Computed values

Q: What does vdW-DF3-opt2 give for a neutral interstitial argon atom (Ar_i) in Rh2Cd5 [Pbam] (supercell size: 28 atoms)?
A: The near-Fermi-level density of states (DOS, window half-width ≈ 0.4 eV) is 0.381 states/eV per atom.

Q: What does AM05 give for NpAl4 [Imma] (remark: not the ground state)?
A: The near-Fermi-level density of states (DOS, window half-width ≈ 0.4 eV) is 1.494 states/eV per atom, the spin polarization near E_F is 68.13 % and the largest atomic spin magnetic moment is 3.593 Bohr magnetons.

Task: estimate the r²SCAN result for gold incorporated on the rhodium sublattice (Au_Rh) (next to 2 Al and 10 Rh) in Rh7Al [Fm-3m] (sublattice concentration 1/28).
Answer: near-Fermi-level density of states (DOS, window half-width ≈ 0.4 eV) 0.946 states/eV per atom

Q: What does HSE give for tin incorporated on the aluminum sublattice (Sn_Al) in Ca2MgAl3 [R-3m] (sublattice concentration 1/24)?
A: The near-Fermi-level density of states (DOS, window half-width ≈ 0.4 eV) is 0.447 states/eV per atom.

Task: estimate the LDA result for a neutral C interstitial in Sc3CoAl3Sn2 [P31m] (27-atom cell).
Answer: near-Fermi-level density of states (DOS, window half-width ≈ 0.4 eV) 0.459 states/eV per atom

Q: What does r2SCAN+rVV10 give for the neutral iron vacancy (V_Fe) in Sr2FeNiO6 [Fm-3m] (supercell size: 40 atoms)?
A: The near-Fermi-level density of states (DOS, window half-width ≈ 0.4 eV) is 0.488 states/eV per atom, the spin polarization near E_F is -51.13 % and the largest atomic spin magnetic moment is 2.821 Bohr magnetons.

Q: What does mBEEF give for antimony incorporated on the germanium sublattice (Sb_Ge) (next to 2 Ge and 2 Sn) in Sn5Ge5Si2 [Pm] (sublattice concentration 1/10)?
A: The near-Fermi-level density of states (DOS, window half-width ≈ 0.4 eV) is 0.163 states/eV per atom.

Task: estimate the r²SCAN result for phosphorus incorporated on the tellurium sublattice (P_Te) in Zr5Te4 [I4/m] (sublattice concentration 1/12).
Answer: near-Fermi-level density of states (DOS, window half-width ≈ 0.4 eV) 0.668 states/eV per atom

Task: estimate the LDA result for Heusler MnCo2Si.
Answer: near-Fermi-level density of states (DOS, window half-width ≈ 0.4 eV) 0.554 states/eV per atom, spin polarization near E_F 12.04 % and largest atomic spin magnetic moment 2.849 Bohr magnetons
Measurements on it find an ordered moment of 3.6 μB (L21, for Mn).

Q: What does LDA give for indium incorporated on the magnesium sublattice (In_Mg) (next to 2 Ag, 6 Au and 6 Mg) in Mg3Au2Ag2 [C2/m] (sublattice concentration 1/12)?
A: The near-Fermi-level density of states (DOS, window half-width ≈ 0.4 eV) is 0.277 states/eV per atom.

Q: What does HSE give for a neutral cadmium antisite on the manganese site (Cd_Mn) (6-fold site) in cubic quadruple perovskite Mn7CdO12 (supercell size: 40 atoms)?
A: The near-Fermi-level density of states (DOS, window half-width ≈ 0.4 eV) is 0.049 states/eV per atom, the spin polarization near E_F is 100 %, the total magnetic moment per cell is 49 Bohr magnetons and the largest atomic spin magnetic moment is 3.578 Bohr magnetons.

Task: estimate the GGA-PBEsol result for platinum incorporated on the palladium sublattice (Pt_Pd) (9-fold site) in Pd3Te2 [Cmcm] (doped with 5.56% platinum).
Answer: near-Fermi-level density of states (DOS, window half-width ≈ 0.4 eV) 0.531 states/eV per atom

Q: What does WC give for germanium incorporated on the gallium sublattice (Ge_Ga) (site 1 of 2) in Mn5ZnGa4 [P4/mmm] (doped with 25% germanium)?
A: The near-Fermi-level density of states (DOS, window half-width ≈ 0.4 eV) is 0.603 states/eV per atom, the spin polarization near E_F is -32.28 %, the total magnetic moment per cell is 11.78 Bohr magnetons and the largest atomic spin magnetic moment is 2.494 Bohr magnetons.

Q: What does r²SCAN give for As substituting for Si (5-fold site) in Ca2Zn4GeSi3 [C222] (1 in 9)?
A: The near-Fermi-level density of states (DOS, window half-width ≈ 0.4 eV) is 0.151 states/eV per atom.

Task: estimate the r2SCAN+D3(BJ)-ATM result for Ru substituting for Rh in RhPdCuIn [F-43m] (1 in 8).
Answer: near-Fermi-level density of states (DOS, window half-width ≈ 0.4 eV) 0.438 states/eV per atom

Task: estimate the r²SCAN result for a neutral Sb vacancy in Mg4SnSb [P4/mmm] (48-atom cell) (remark: doubtful).
Answer: near-Fermi-level density of states (DOS, window half-width ≈ 0.4 eV) 0.305 states/eV per atom

Q: What does r²SCAN give for Ti2IrRhNi2Al2 [P-4m2]?
A: The near-Fermi-level density of states (DOS, window half-width ≈ 0.4 eV) is 0.757 states/eV per atom.

Task: estimate the r²SCAN result for Zr4Mo4CN7 [Pm].
Answer: near-Fermi-level density of states (DOS, window half-width ≈ 0.4 eV) 0.394 states/eV per atom

Task: estimate the HSE result for a neutral In-on-Ga antisite in Hf4InGa [P4/mcc] (24-atom cell).
Answer: near-Fermi-level density of states (DOS, window half-width ≈ 0.4 eV) 0.736 states/eV per atom

Task: estimate the r2SCAN+rVV10 result for Ti2MoRu [P4/mmm].
Answer: near-Fermi-level density of states (DOS, window half-width ≈ 0.4 eV) 0.825 states/eV per atom

Task: estimate the r²SCAN result for platinum incorporated on the nickel sublattice (Pt_Ni) in ScRh2Ni [P4/mmm] (sublattice concentration 1/8).
Answer: near-Fermi-level density of states (DOS, window half-width ≈ 0.4 eV) 0.968 states/eV per atom

Task: estimate the r²SCAN result for In substituting for Mg in SrCa3Mg [Pm-3m] (1 in 6).
Answer: near-Fermi-level density of states (DOS, window half-width ≈ 0.4 eV) 0.946 states/eV per atom

Task: estimate the OFR2 result for In3Sn3Se8 [R-3m].
Answer: near-Fermi-level density of states (DOS, window half-width ≈ 0.4 eV) 0.399 states/eV per atom

Q: What does GGA-PBEsol give for yttrium incorporated on the scandium sublattice (Y_Sc) in Sc2ZnAl [P4/mmm] (doped with 12.5% yttrium)?
A: The near-Fermi-level density of states (DOS, window half-width ≈ 0.4 eV) is 0.636 states/eV per atom.

Q: What does r²SCAN give for AgMnSe2 [P-3m1]?
A: The near-Fermi-level density of states (DOS, window half-width ≈ 0.4 eV) is 0.374 states/eV per atom, the spin polarization near E_F is 92.15 % and the largest atomic spin magnetic moment is 4.168 Bohr magnetons.

Q: What does HSE12s give for Ta4Nb3 [R-3m]?
A: The near-Fermi-level density of states (DOS, window half-width ≈ 0.4 eV) is 1.176 states/eV per atom.

Task: estimate the rVV10 result for ordered PtSe1.2Te0.8 [P3m1].
Answer: near-Fermi-level density of states (DOS, window half-width ≈ 0.4 eV) 0.360 states/eV per atom

Task: estimate the GGA-PBEsol result for the neutral copper vacancy (V_Cu) (next to 2 P and 2 Si) in Ca2Cu4Si3P [P4mm] (supercell size: 30 atoms).
Answer: near-Fermi-level density of states (DOS, window half-width ≈ 0.4 eV) 0.285 states/eV per atom

Q: What does MVS give for Hf3NiGe2 [Pnma]?
A: The near-Fermi-level density of states (DOS, window half-width ≈ 0.4 eV) is 0.481 states/eV per atom.

Task: estimate the HISS result for 6R-tantalum(IV) sulfide (remark: doubtful: a reported test of magnetic order or of stability may not show what is said of it).
Answer: near-Fermi-level density of states (DOS, window half-width ≈ 0.4 eV) 0.414 states/eV per atom

Task: estimate the r²SCAN result for bismuth incorporated on the silicon sublattice (Bi_Si) (site 1 of 2) in MgRh2Zn3Si2 [P3m1] (sublattice concentration 1/8).
Answer: near-Fermi-level density of states (DOS, window half-width ≈ 0.4 eV) 0.186 states/eV per atom

Q: What does AM05 give for Hf5In [P4/mmm]?
A: The near-Fermi-level density of states (DOS, window half-width ≈ 0.4 eV) is 1.095 states/eV per atom.